Computed values

hexagonal hafnium aluminum boride (Hf₂AlB₆) [#191] was studied in DFT-r2SCAN, where its calculated band gap Eg equals 0.00 eV.

Within r²SCAN+U, TlCo(SO4)2 [C2/m] is found to have an E above hull of 39 meV/atom, a theoretical density of 4.44 g/cm3 and an energy of formation including the spin-orbit interaction of -1.428 eV atom⁻¹.

Within r²SCAN+rVV10, trigonal CaCO₃·H₂O [#144] is found to have an elastic modulus c11 of 105 GPa, an elastic modulus c12 of 30.9 GPa, an elastic modulus c13 of 39.0 GPa, an elastic modulus c33 of 92.6 GPa, an elastic modulus c44 of 32.3 GPa and an elastic modulus c14 of -0.9 GPa.

Within r²SCAN+U shifted to the HSE06 gap, CsLiUBr6 [P-31c] is found to have a RI (long-wavelength limit) of 1.70, an electronic contribution to the dielectric constant of 2.88, an index of refraction n for 589 nm light of 1.73, a birefringence in the long-wavelength limit of 0.010, a birefringence at a wavelength of 589 nm of 0.014 and a reciprocal dispersive power of 26.

orthorhombic yttrium chromium sulfide (Y₂CrS₄) [#29] was studied in DFT-r2SCAN, where its maximum sphere-projected spin moment equals 3.42 μB, its avg. spin splitting (VBM − 1 eV to VBM) equals 0.003 eV, its average spin splitting within 1 eV above the conduction band minimum equals 0.006 eV and its min E(other magnetic orders) − min E(altermagnetic orders) equals 0.8 meV per magnetic atom.

Within DFT-r2SCAN, cubic silver cobalt selenide (AgCo₂Se₄) [#227] is found to have a B0 of 92 GPa.

Within DFT-r2SCAN, EuC2 [I4/mmm] is found to have an interband ε2 averaged over 800–2500 nm of 16.

orthorhombic Ho₂Ni₂Pb intermetallic [#65] was studied in DFT-r2SCAN, where its formation energy equals -0.56 eV atom⁻¹.

Within DFT-r2SCAN, Y2CoPt3Ga4 [P-4m2] is found to have a ħω_p of 3.56 eV, a Fermi velocity vF (rms) of 3.92 ×10⁵ m/s, a ρλ of 16.5 ×10⁻¹⁶ Ω m², a min. plasma freq. of 3.04 eV, a maximum plasma energy ħω_p of 3.79 eV and a product of bulk resistivity and mean free path (ρ0λ) along the optimal axis of 14.1 ×10⁻¹⁶ Ω m².

Within DFT-r2SCAN, Zr4Co4Ge7 [I4/mmm] is found to have a B0 of 152 GPa.

Within DFT-r2SCAN, Sr2ZnSbO6 [I4/m] is found to have a ⟨q_Bader⟩(Sr) of 1.64 e, a ⟨q_Bader⟩(Zn) of 1.48 e, a ⟨q_Bader⟩(Sb) of 3.03 e and a ⟨q_Bader⟩(O) of -1.30 e.

RbNa3Ag2Bi2 [Pm] was studied in r²SCAN+rVV10 shifted to the HSE06 gap, where its b-axis refractive index at 589 nm equals 3.36, its refractive index at 589 nm for light polarized at 19° to a equals 3.49 and its n (λ = 589 nm, E at 31° to c) equals 4.70.